Computed values

Crystal; System; Theory; Remark; Root-mean-square width of the entire electron spin resonance spectrum arising from indium, gallium and hydrogen hyperfine interactions [mT]; Standard deviation of the full EPR spectrum due to In, Ga and H hyperfine splittings excluding the largest-contributing nucleus [mT]; Spin-density participation ratio normalised to a cell of about 170 atoms
low-density a-InGaZnO₄ model with ρ = 5.24 g·cm⁻³; "O vacancy (charge +1; the missing O was bonded to 1 In, 1 Ga and 1 Zn; nearest metals Ga at 1.7 Å, In at 2.2 Å, Zn at 3.0 Å, Zn at 3.4 Å and Zn at 3.8 Å)"; HSE06 on r2SCAN geometries; "not checked against measurements; a learned potential made the glass; this form is never the stable one in HSE06"; 90.9; 58.7; 0.034